Within HSE06, hexagonal Ag3Ni2Y3 (P-62m) (+2% biaxial strain in the (0001) plane) is found to have a calculated band gap of 0.0 eV.
Within r²SCAN+D3(BJ), trigonal W2SSe2Te (P3m1) is found to have a calculated band gap of 0.6 eV.
tetragonal Ni2MnMo (I4/mmm) was studied in OFR2 (remark: doubtful), where its calculated band gap equals 0.0 eV.
Within HSE06, monoclinic Zn3Pb3SeTe5 (P2/m) is found to have a calculated band gap of 0.0 eV.
Within HSE06, tetragonal Ni3PtGe2 (P4mm) is found to have a calculated band gap of 0.0 eV.
orthorhombic AlAg7 (Pmmm) was studied in HSE06, where its calculated band gap equals 0.0 eV.
Within PBEsol, hexagonal Co2Ru3Mo (P-6m2) is found to have a calculated band gap of 0.0 eV.
trigonal Mg3Pb3SSe5 (P3m1) (+4.5% shear strain between [0001] and [1-100]) was studied in HSE06, where its calculated band gap equals 0.9 eV.
triclinic Mg4SiGe3P2As6 (P1) (+0.75% uniaxial strain along [001]) was studied in HSE06, where its calculated band gap equals 1.9 eV.
Within r²SCAN+D4, monoclinic C2H12Ga2N2 (P21/c) (at 1 GPa) is found to have a calculated band gap of 5.2 eV.
tetragonal SnNi4Sb (P4mm) (+1.5% shear strain between [001] and [110]) was studied in HSE06, where its calculated band gap equals 0.0 eV.
Within PBEsol, Ta2MnCuPt12 (I4/mmm) (-1% biaxial strain in the (001) plane) is found to have a calculated band gap of 0.0 eV.
LaBiAl2O6 (P4/mmm) (on the lattice of LaLuAl2O6) was studied in HSE06, where its calculated band gap equals 4.5 eV.
tetragonal SnZnAu2La (P4/nmm) was studied in optB88-vdW, where its calculated band gap equals 0.0 eV.
Within LDA, NpGe3 (P4/mmm) is found to have a calculated band gap of 0.0 eV.
trigonal Al6CuIr3 (P3m1) (on the lattice of Ni3CuAl6) was studied in r2SCAN, where its calculated band gap equals 0.0 eV.
Within PBEsol, tetragonal CdSn4S4Te (I4/m) is found to have a calculated band gap of 0.0 eV.
tetragonal ZrPbN2 (I-42d) was studied in OFR2, where its calculated band gap equals 0.2 eV.
hexagonal Sc2S (P63mc) was studied in MS-B86bl, where its calculated band gap equals 0.0 eV.
Ag2CuS2 (P21/c) (at 16 GPa) was studied in HSE06, where its calculated band gap equals 0.0 eV.
Pd4S (P-421c) was studied in HISS, where its calculated band gap equals 0.0 eV.
cubic CaHF (F-43m) was studied in DSH, where its calculated band gap equals 8.1 eV.
tetragonal SnCoLa5 (P4/mmm) (-1.2% biaxial strain in the (001) plane) was studied in r2SCAN, where its calculated band gap equals 0.0 eV.
Within MS1, tetragonal Pt3Fe5 (I-4m2) (at 1.5 GPa) is found to have a calculated band gap of 0.0 eV.
monoclinic Sn3Ge4SeTe6 (C2/m) was studied in HSE06, where its calculated band gap equals 0.4 eV.
monoclinic InAg2Ni3 (C2) (at 20 GPa) was studied in HSE06, where its calculated band gap equals 0.0 eV.
orthorhombic AgNi (Pmma) (spins alternating (100) planes) was studied in PBEsol, where its calculated band gap equals 0.0 eV.
orthorhombic BiYLa2O4Te2 (Amm2) was studied in HSE12, where its calculated band gap equals 2.0 eV.
Within LDA, monoclinic NbTiSe4 (C2/m) is found to have a calculated band gap of 0.0 eV.
cubic ZrCu3LiTe4 (P-43m) (+3.6% shear strain between [001] and [110]) was studied in r2SCAN, where its calculated band gap equals 1.6 eV.
rhombohedral Hg3CdS4 (R3m) was studied in HSE06, where its calculated band gap equals 0.7 eV.
trigonal ZrI2 (P-3m1) was studied in MN12-SX, where its calculated band gap equals 0.0 eV. When ZrI2 (α (β-MoTe2 type), P21/m) is measured, the band gap is 0.1 eV (approximate, electrical).